Task: estimate the r²SCAN+rVV10 with HSE06 band edges result for an In-on-Cd substitution in orthorhombic Mg₂CdSeS₂ (Cmc2₁, #36) (in the growth that favours it most) (remark: further charges may be stable).
Answer: defect formation energy at mid-gap -0.18 eV

Q: What does r²SCAN with HSE06 band edges give for an Al-on-Zn substitution in orthorhombic copper zinc silicon sulfide (Pmn2₁, #31) (in the growth that favours it most) (remark: further charges may be stable)?
A: The defect formation energy at mid-gap is 0.96 eV.